DFT-PBEsol predicts that the band of the Ge-Si stretch of SiH2 bonded to C and Ge (one mode per cell) at the reacting site after the step SiH3CH3(g) → SiH2CH3* + H* (at two bonded surface atoms (bare Ge and bare Ge)) on otherwise H-terminated Ge(110) (1.4 nm² cell) (remark: not checked against measurements; the product may have lower forms) has a per-cell infrared absorption intensity for light polarized normal to the surface of 0.0 km/mol. r²SCAN+rVV10 predicts that the band of the rock of CH3 bonded to Si (mixed with the bend of OH bonded to two Hf; antisymmetric Si-C stretch of CH3 bonded to Si; the 2nd highest in wavenumber of 3 such; 2 modes per cell) at the reacting site after the step O-H* + SiMe3Cl → O-SiMe3* + HCl on hydroxylated monoclinic HfO2(-111), with 2.3 terminal OH and 2.3 bridging OH per nm² (1.3 nm² cell) (remark: not checked against measurements; the product may have lower forms) has a per-cell infrared absorption intensity for light polarized normal to the surface of 7.9 km/mol. DFT-PBEsol predicts that the band of the bend of OH bonded to three Al (the lower in wavenumber of 2 such; 5 modes per cell) on α-Al2O3(1-102) (hydroxylated, terminal OH: 4.1 nm⁻², bridging OH: 4.1 nm⁻²) (1.2 nm² cell) (remark: not checked against measurements; rough, from few k-points) has an IR band intensity per simulation cell (sum over both field directions parallel to the surface) of 420 km/mol. DFT-PBEsol gives the band of the skeletal bend at Si bonded to three C and O (mixed with the skeletal bend at In bonded to six O; the lower in wavenumber of 2 such; one mode per cell) at the reacting site after the step O-H* + SiMe3(NMe2) → O-SiMe3* + HNMe2 on hydroxylated bixbyite In2O3(111), with 3.4 bridging OH per nm² (1.8 nm² cell) (remark: not checked against measurements; the product may have lower forms; less sure, as it couples to atoms that were held) a per-cell infrared absorption intensity for light polarized normal to the surface of 1.8 km/mol. r²SCAN+rVV10 gives the band of the Ge-N stretch of NH2 bonded to Ge (mixed with the wag of NH2 bonded to Ge; the lower in wavenumber of 2 such; one mode per cell) at the reacting site after the step NH3(g) → NH2* + H* (at the two atoms of one dimer (bare Ge and bare Ge)) on Si (001) (2×1 phase, H-capped elsewhere) (2.4 nm² cell) (remark: not checked against measurements; this method's intensities are noisy on Si and Ge, and weak ones by twofold or more; the product may have lower forms) a per-cell infrared absorption intensity for light polarized normal to the surface of 56 km/mol. DFT-PBEsol gives the band of the antisymmetric C-H stretch of CH3 bonded to Si (4 modes per cell) at the reacting site after the step O-H* + SiMe3Cl → O-SiMe2Cl* + CH4 on hydroxylated α-cristobalite SiO2(101) (single silanols, 4.9 OH/nm²) (1.6 nm² cell) (remark: not checked against measurements; the product may have lower forms) a per-cell infrared absorption intensity for light polarized normal to the surface of 1.7 km/mol. rev-vdW-DF2 predicts that the band of the S-H stretch of SH2 bonded to Zn (the 3rd highest in wavenumber of 6 such; one mode per cell) on (110) face of zinc-blende ZnS covered with one H2S per outermost zinc atom, with one in three molecules dissociated into SH and H (1.2 nm² cell) (remark: not checked against measurements) has a per-cell infrared absorption intensity for light polarized normal to the surface of 16 km/mol. DFT-PBEsol predicts that the band of the wag of OH2 bonded to Zn (mixed with the rock of OH2 bonded to Zn; 4 modes per cell) on hydroxylated (10-10) surface of wurtzite ZnO (3.0 terminal OH/nm², 3.0 bridging OH/nm², 3.0 H2O/nm²) (1.3 nm² cell) (remark: not checked against measurements; rough, from few k-points) has an IR band intensity per simulation cell (sum over both field directions parallel to the surface) of 260 km/mol.